Relaxed structures from a DFT study of interstitial Si at the C core of the 90° Shockley partial in SiC (F-43m)

They can include metastable forms and reference structures, such as a clean host or a free molecule. Learned potentials proposed many of the starting structures, and made any amorphous part.

The defect in the perfect supercell (C288Si289, charge -1), relaxed in r2SCAN:
577
Lattice="16.0065 -15.0911 0 16.0065 15.0911 0 0 0 12.3218" pbc="T T T"
C 19.554 -8.185 0
Si 21.328 -7.559 0.001
C 15.992 -5.666 0
C 21.31 -5.681 0.006
Si 23.081 -5.059 0.007
Si 17.766 -5.039 0.002
C 17.751 -3.152 0.002
C 22.87 -3.209 0.046
C 12.441 -3.149 -0.001
Si 14.216 -2.52 0.001
Si 19.517 -2.522 0.003
C 14.221 -0.633 0.001
C 19.54 -0.638 0.005
C 24.905 -0.624 0.004
Si 10.671 -0.002 -0.001
Si 15.998 -0.004 0.003
Si 21.31 0.004 0.015
C 16.003 1.882 0.001
C 21.335 1.884 0.004
Si 17.782 2.511 0.002
Si 23.117 2.501 0.007
C 23.12 4.39 -0.001
Si 19.563 5.027 -0.001
C 8.896 6.92 -0.001
Si 24.154 -2.273 0.826
Si 15.131 -12.574 1.534
C 15.121 -10.691 1.536
C 20.455 -10.692 1.538
Si 11.559 -10.068 1.536
Si 16.897 -10.066 1.537
C 11.557 -8.181 1.537
C 16.887 -8.182 1.539
C 22.228 -8.178 1.54
Si 13.333 -7.552 1.537
Si 18.661 -7.557 1.541
C 8.003 -5.665 1.535
C 13.329 -5.666 1.539
C 18.645 -5.675 1.545
C 23.996 -5.652 1.541
Si 25.782 -5.051 1.519
Si 9.78 -5.036 1.536
Si 15.105 -5.037 1.541
C 15.099 -3.15 1.542
C 4.456 -3.148 1.533
C 9.78 -3.149 1.537
C 25.795 -3.144 1.539
Si 6.231 -2.519 1.534
Si 11.556 -2.519 1.54
Si 16.871 -2.521 1.547
Si 27.637 -2.472 1.492
C 0.907 -0.63 1.532
C 6.232 -0.631 1.536
C 11.558 -0.632 1.539
C 16.882 -0.635 1.545
Si 2.682 -0.001 1.534
Si 8.008 -0.001 1.538
Si 13.334 -0.004 1.54
Si 29.385 0.014 1.542
C 2.677 1.884 1.536
C 8.007 1.886 1.538
C 13.338 1.883 1.539
C 18.669 1.881 1.544
C 24.003 1.875 1.549
C 29.363 1.894 1.534
Si 4.453 2.513 1.538
Si 9.784 2.514 1.538
Si 15.116 2.512 1.54
Si 20.448 2.512 1.547
Si 25.79 2.501 1.538
C 9.784 4.402 1.538
C 15.119 4.397 1.536
C 20.451 4.397 1.54
C 25.787 4.391 1.536
Si 6.226 5.027 1.539
Si 11.563 5.03 1.536
Si 16.897 5.027 1.536
Si 22.23 5.024 1.538
C 11.564 6.918 1.531
C 16.899 6.913 1.532
C 22.232 6.91 1.535
Si 7.999 7.544 1.539
Si 13.345 7.541 1.53
Si 18.678 7.542 1.533
Si 24.01 7.539 1.536
C 13.35 9.426 1.526
C 18.681 9.428 1.53
Si 15.129 10.06 1.527
Si 20.459 10.057 1.533
C 15.146 11.947 1.531
Si 16.918 12.575 1.532
Si 20.414 -5.053 1.551
C 20.321 -3.168 1.583
C 22.145 -0.613 1.573
C 27.615 -0.592 1.572
Si 18.659 -0.005 1.55
Si 23.968 -0.017 1.615
Si 22.029 -2.522 1.653
C 16.017 -13.207 3.075
Si 17.793 -12.579 3.076
C 12.451 -10.692 3.076
C 17.787 -10.693 3.078
Si 14.228 -10.065 3.076
Si 19.564 -10.066 3.079
C 8.891 -8.181 3.076
C 14.223 -8.18 3.079
C 19.557 -8.181 3.08
Si 10.668 -7.552 3.076
Si 15.999 -7.552 3.08
Si 21.334 -7.552 3.081
C 10.667 -5.665 3.077
C 15.99 -5.667 3.083
C 21.322 -5.668 3.083
Si 7.116 -5.035 3.074
Si 12.443 -5.035 3.08
Si 17.763 -5.038 3.088
Si 23.096 -5.04 3.1
C 17.734 -3.152 3.102
C 23.05 -3.168 3.138
C 7.119 -3.148 3.075
C 12.441 -3.149 3.08
C 28.47 -3.141 3.052
Si 3.57 -2.518 3.073
Si 8.894 -2.518 3.077
Si 14.215 -2.52 3.083
Si 19.491 -2.519 3.123
Si 24.836 -2.471 3.111
C 3.569 -0.632 3.074
C 8.895 -0.631 3.078
C 14.22 -0.633 3.082
C 19.53 -0.634 3.104
C 24.913 -0.591 3.136
C 30.26 -0.631 3.075
Si 0.02 -0.003 3.074
Si 5.345 -0.002 3.076
Si 10.671 -0.002 3.079
Si 15.997 -0.004 3.086
Si 21.299 0.014 3.114
Si 26.695 0.018 3.098
C 5.342 1.885 3.077
C 10.672 1.885 3.079
C 16.003 1.882 3.081
C 21.331 1.894 3.096
C 26.681 1.894 3.08
Si 7.119 2.514 3.078
Si 12.45 2.513 3.079
Si 17.782 2.511 3.084
Si 23.113 2.515 3.091
Si 28.463 2.515 3.074
C 7.117 4.401 3.079
C 12.452 4.4 3.075
C 17.785 4.397 3.078
C 23.118 4.399 3.081
Si 8.895 5.031 3.078
Si 14.231 5.026 3.075
Si 19.563 5.027 3.079
Si 24.898 5.024 3.077
C 8.893 6.92 3.076
C 14.234 6.912 3.07
C 19.566 6.912 3.074
Si 10.672 7.548 3.069
Si 16.012 7.542 3.071
Si 21.345 7.541 3.075
C 10.67 9.443 3.061
C 16.016 9.427 3.066
C 21.346 9.427 3.073
Si 12.456 10.065 3.057
Si 17.795 10.057 3.07
C 17.802 11.943 3.07
Si 14.249 12.576 3.064
Si 15.124 -12.58 4.614
C 15.119 -10.694 4.617
C 20.456 -10.692 4.619
Si 11.56 -10.066 4.617
Si 16.896 -10.065 4.618
C 11.557 -8.18 4.618
C 16.892 -8.179 4.62
C 22.23 -8.175 4.62
Si 13.334 -7.551 4.619
Si 18.669 -7.55 4.621
C 8.003 -5.664 4.616
C 13.33 -5.665 4.621
C 18.662 -5.663 4.625
C 24.008 -5.662 4.623
Si 9.78 -5.035 4.618
Si 15.104 -5.036 4.624
Si 20.438 -5.032 4.628
Si 25.784 -5.026 4.606
C 4.46 -3.149 4.611
C 9.78 -3.148 4.618
C 15.095 -3.149 4.629
C 20.418 -3.144 4.642
C 25.781 -3.141 4.603
Si 6.234 -2.518 4.615
Si 11.554 -2.519 4.62
Si 16.865 -2.519 4.638
Si 27.57 -2.515 4.591
C 0.906 -0.633 4.613
C 6.233 -0.631 4.616
C 11.557 -0.632 4.62
C 16.878 -0.632 4.632
C 22.218 -0.627 4.639
C 27.579 -0.633 4.618
Si 2.682 -0.003 4.615
Si 8.008 -0.002 4.617
Si 13.334 -0.003 4.622
Si 18.653 0 4.639
Si 29.359 -0.005 4.612
C 2.676 1.884 4.616
C 8.008 1.885 4.618
C 13.338 1.883 4.619
C 18.667 1.885 4.628
C 24.002 1.894 4.632
C 29.351 1.881 4.614
Si 4.453 2.513 4.617
Si 9.784 2.515 4.619
Si 15.116 2.511 4.62
Si 20.445 2.519 4.632
Si 25.787 2.515 4.62
C 9.784 4.402 4.617
C 15.119 4.396 4.615
C 20.45 4.402 4.623
C 25.787 4.399 4.619
Si 6.227 5.03 4.62
Si 11.562 5.029 4.613
Si 16.897 5.026 4.617
Si 22.23 5.028 4.622
C 11.563 6.918 4.608
C 16.901 6.911 4.611
C 22.232 6.913 4.617
Si 8.003 7.544 4.62
Si 13.344 7.543 4.606
Si 18.679 7.541 4.614
Si 24.009 7.54 4.616
C 13.346 9.428 4.597
C 18.683 9.427 4.609
Si 15.127 10.056 4.603
Si 20.46 10.056 4.612
C 15.135 11.942 4.601
Si 16.913 12.572 4.607
Si 22.195 -2.518 4.666
Si 24.002 0.016 4.653
C 28.471 -3.151 6.122
Si 3.574 -2.518 6.149
C 30.251 -0.634 6.148
C 14.235 6.909 6.145
Si 10.675 7.544 6.149
Si 16.013 7.539 6.148
C 10.677 9.429 6.14
C 16.019 9.425 6.141
Si 12.459 10.055 6.135
Si 17.797 10.056 6.147
C 17.808 11.942 6.142
Si 14.247 12.57 6.136
C 16.015 -13.208 6.154
Si 17.792 -12.578 6.156
C 12.45 -10.695 6.157
C 17.788 -10.692 6.158
Si 14.229 -10.066 6.157
Si 19.566 -10.062 6.159
C 8.891 -8.179 6.158
C 14.225 -8.179 6.159
C 19.562 -8.175 6.161
Si 10.669 -7.55 6.158
Si 16.002 -7.55 6.16
Si 21.341 -7.546 6.161
C 10.667 -5.664 6.158
C 15.998 -5.663 6.162
C 21.338 -5.659 6.164
Si 7.117 -5.035 6.156
Si 12.442 -5.035 6.16
Si 17.774 -5.033 6.166
Si 23.118 -5.029 6.165
C 7.119 -3.148 6.156
C 12.438 -3.148 6.162
C 17.767 -3.147 6.173
C 23.116 -3.142 6.183
Si 8.893 -2.519 6.157
Si 14.212 -2.518 6.166
Si 19.543 -2.515 6.18
Si 24.898 -2.516 6.151
C 3.572 -0.631 6.153
C 8.895 -0.631 6.158
C 14.218 -0.632 6.164
C 19.551 -0.629 6.175
C 24.898 -0.631 6.173
Si 0.015 -0.004 6.151
Si 5.346 -0.002 6.155
Si 10.671 -0.002 6.16
Si 15.994 -0.002 6.168
Si 21.331 0.001 6.178
Si 26.682 -0.005 6.153
C 5.343 1.885 6.157
C 10.672 1.885 6.159
C 16.002 1.884 6.163
C 21.336 1.886 6.172
C 26.679 1.881 6.157
Si 7.119 2.515 6.159
Si 12.45 2.512 6.157
Si 17.779 2.514 6.166
Si 23.115 2.517 6.17
Si 28.46 2.509 6.154
C 7.117 4.402 6.159
C 12.452 4.398 6.153
C 17.784 4.399 6.16
C 23.118 4.401 6.164
Si 8.895 5.029 6.158
Si 14.231 5.025 6.153
Si 19.562 5.029 6.162
Si 24.898 5.027 6.159
C 8.895 6.916 6.159
C 19.566 6.914 6.157
Si 21.344 7.541 6.157
C 21.346 9.427 6.154
Si 15.126 -12.579 7.695
C 15.12 -10.693 7.697
C 20.457 -10.689 7.699
Si 11.561 -10.066 7.697
Si 16.898 -10.063 7.698
C 11.558 -8.18 7.697
C 16.894 -8.177 7.7
C 22.233 -8.173 7.701
Si 13.335 -7.551 7.698
Si 18.672 -7.547 7.701
C 8.003 -5.664 7.697
C 13.332 -5.664 7.7
C 18.669 -5.661 7.704
C 24.013 -5.657 7.703
Si 9.779 -5.035 7.698
Si 15.108 -5.034 7.702
Si 20.448 -5.031 7.707
Si 25.797 -5.037 7.682
C 4.458 -3.147 7.692
C 9.779 -3.148 7.699
C 15.102 -3.148 7.704
C 20.445 -3.144 7.715
C 25.804 -3.15 7.666
Si 6.232 -2.518 7.695
Si 11.553 -2.518 7.701
Si 16.877 -2.518 7.707
Si 22.228 -2.514 7.721
Si 27.59 -2.522 7.655
C 0.912 -0.631 7.687
C 6.233 -0.631 7.696
C 11.556 -0.631 7.701
C 16.885 -0.631 7.707
C 22.228 -0.629 7.716
C 27.581 -0.637 7.682
Si 2.685 -0.001 7.692
Si 8.008 -0.001 7.699
Si 13.332 -0.002 7.702
Si 18.663 0 7.71
Si 24.01 -0.005 7.709
Si 29.362 -0.006 7.688
C 2.678 1.886 7.695
C 8.007 1.885 7.699
C 13.336 1.884 7.7
C 18.669 1.885 7.707
C 24.01 1.881 7.707
C 29.353 1.881 7.694
Si 4.454 2.515 7.697
Si 9.784 2.514 7.699
Si 15.114 2.513 7.701
Si 20.448 2.513 7.709
Si 25.789 2.512 7.697
C 9.784 4.401 7.699
C 15.118 4.398 7.696
C 20.451 4.399 7.703
C 25.788 4.397 7.697
Si 6.228 5.031 7.699
Si 11.565 5.025 7.693
Si 16.896 5.027 7.698
Si 22.23 5.026 7.703
C 11.568 6.907 7.685
C 16.899 6.913 7.692
C 22.231 6.912 7.699
Si 8.006 7.547 7.7
Si 13.348 7.535 7.682
Si 18.678 7.543 7.695
Si 24.01 7.541 7.698
C 13.358 9.417 7.668
C 18.682 9.428 7.69
Si 15.136 10.054 7.678
Si 20.46 10.057 7.694
C 15.162 11.939 7.66
Si 16.928 12.573 7.678
C 28.558 -3.168 9.14
C 16.02 -13.205 9.234
Si 17.796 -12.576 9.236
C 12.452 -10.694 9.236
C 17.79 -10.69 9.238
Si 14.23 -10.065 9.237
Si 19.567 -10.061 9.239
C 8.891 -8.182 9.238
C 14.225 -8.179 9.238
C 19.564 -8.175 9.242
Si 10.668 -7.552 9.237
Si 16.002 -7.55 9.24
Si 21.343 -7.545 9.242
C 10.667 -5.665 9.238
C 15.997 -5.664 9.241
C 21.341 -5.658 9.247
Si 7.115 -5.035 9.236
Si 12.443 -5.035 9.24
Si 17.773 -5.034 9.242
Si 23.122 -5.029 9.247
C 7.117 -3.148 9.237
C 12.441 -3.148 9.24
C 17.764 -3.148 9.243
Si 3.573 -2.517 9.231
Si 8.893 -2.518 9.239
Si 14.215 -2.519 9.242
Si 19.538 -2.519 9.245
Si 24.918 -2.522 9.198
C 3.571 -0.63 9.234
C 8.894 -0.631 9.239
C 14.22 -0.632 9.242
C 19.553 -0.632 9.249
C 24.915 -0.64 9.245
C 30.273 -0.633 9.217
Si 0.029 0 9.227
Si 5.346 -0.001 9.236
Si 10.67 -0.002 9.24
Si 15.996 -0.002 9.245
Si 26.703 0.004 9.218
C 5.343 1.886 9.237
C 10.672 1.885 9.24
C 16.002 1.884 9.242
C 21.339 1.881 9.249
C 26.683 1.884 9.234
Si 7.119 2.515 9.238
Si 12.45 2.513 9.24
Si 17.78 2.513 9.245
Si 23.12 2.506 9.247
Si 28.465 2.511 9.236
C 7.118 4.402 9.239
C 12.451 4.399 9.236
C 17.784 4.399 9.24
C 23.121 4.392 9.244
Si 8.896 5.031 9.24
Si 14.23 5.025 9.235
Si 19.562 5.028 9.241
Si 24.9 5.022 9.24
C 8.896 6.919 9.239
C 14.234 6.91 9.228
C 19.565 6.913 9.236
Si 10.683 7.532 9.223
Si 16.012 7.542 9.231
Si 21.343 7.541 9.238
C 10.694 9.41 9.209
C 16.018 9.428 9.224
C 21.345 9.428 9.235
Si 12.479 10.039 9.204
Si 17.796 10.058 9.229
C 17.806 11.945 9.225
Si 14.301 12.573 9.192
C 23.129 -3.142 9.267
Si 21.332 -0.004 9.251
C 25.952 -3.21 10.583
Si 25.817 -5.059 10.745
Si 27.765 -2.521 10.656
C 27.639 -0.612 10.718
Si 15.133 -12.572 10.776
C 15.123 -10.689 10.777
C 20.458 -10.69 10.779
Si 11.56 -10.068 10.777
Si 16.899 -10.062 10.778
C 11.557 -8.181 10.778
C 16.892 -8.178 10.78
C 22.233 -8.172 10.783
Si 13.335 -7.551 10.779
Si 18.668 -7.551 10.781
C 8.003 -5.666 10.777
C 13.331 -5.665 10.779
C 18.66 -5.665 10.783
C 24.016 -5.644 10.79
Si 9.78 -5.035 10.779
Si 15.106 -5.036 10.78
Si 20.435 -5.037 10.784
C 20.412 -3.15 10.782
C 4.456 -3.147 10.774
C 9.779 -3.149 10.779
C 15.101 -3.149 10.781
Si 6.231 -2.518 10.777
Si 11.555 -2.519 10.78
Si 16.874 -2.52 10.783
Si 22.181 -2.522 10.781
C 0.91 -0.629 10.771
C 6.231 -0.631 10.777
C 11.557 -0.632 10.781
C 16.883 -0.633 10.784
C 22.221 -0.639 10.8
Si 2.684 0 10.774
Si 8.007 -0.002 10.778
Si 13.334 -0.003 10.783
Si 18.659 -0.004 10.786
Si 23.998 -0.012 10.765
Si 29.398 0.014 10.755
C 2.678 1.886 10.776
C 8.007 1.886 10.779
C 13.337 1.884 10.781
C 18.669 1.882 10.785
C 24.014 1.868 10.791
C 29.366 1.894 10.775
Si 4.454 2.515 10.777
Si 9.784 2.515 10.78
Si 15.115 2.512 10.781
Si 20.448 2.513 10.785
Si 25.796 2.501 10.78
C 9.784 4.402 10.779
C 15.118 4.398 10.778
C 20.451 4.398 10.781
C 25.789 4.39 10.779
Si 6.229 5.031 10.78
Si 11.563 5.027 10.777
Si 16.896 5.027 10.779
Si 22.231 5.023 10.783
C 11.566 6.913 10.772
C 16.899 6.914 10.774
C 22.231 6.91 10.778
Si 8.006 7.549 10.782
Si 13.347 7.538 10.767
Si 18.677 7.543 10.775
Si 24.009 7.538 10.777
C 13.354 9.422 10.755
C 18.68 9.429 10.772
Si 15.133 10.059 10.763
Si 20.458 10.057 10.774
C 15.155 11.946 10.752
Si 16.925 12.576 10.765
Si 25.99 -2.275 12.085
C 16.02 -13.205 12.316
Si 17.795 -12.578 12.317
C 12.452 -10.692 12.317
C 17.788 -10.694 12.319
Si 14.23 -10.064 12.318
Si 19.564 -10.067 12.32
C 8.891 -8.183 12.318
C 14.224 -8.179 12.319
Si 10.668 -7.553 12.318
Si 16 -7.552 12.32
C 10.667 -5.666 12.318
Si 7.116 -5.035 12.317
Si 12.443 -5.036 12.319
C 28.545 -3.17 12.278
C 7.117 -3.148 12.317
Si 3.57 -2.517 12.314
Si 8.893 -2.519 12.318
C 3.569 -0.63 12.315
C 8.895 -0.631 12.319
C 30.261 -0.628 12.31
Si 0.023 0.001 12.313
Si 5.344 -0.002 12.317
Si 26.768 -0.015 12.317
C 5.343 1.885 12.318
C 10.672 1.885 12.32
C 26.691 1.876 12.316
Si 7.119 2.515 12.32
Si 12.45 2.513 12.32
Si 28.471 2.515 12.316
C 7.117 4.402 12.32
C 12.451 4.4 12.318
C 17.785 4.397 12.32
Si 8.895 5.03 12.319
Si 14.23 5.027 12.317
Si 24.898 5.02 12.318
C 14.232 6.913 12.312
C 19.565 6.913 12.316
Si 10.677 7.543 12.311
Si 16.011 7.543 12.313
Si 21.343 7.54 12.317
C 10.683 9.438 12.303
C 16.015 9.43 12.308
C 21.345 9.427 12.315
Si 12.483 10.05 12.3
Si 17.794 10.059 12.312
C 17.801 11.945 12.311
Si 14.288 12.573 12.302
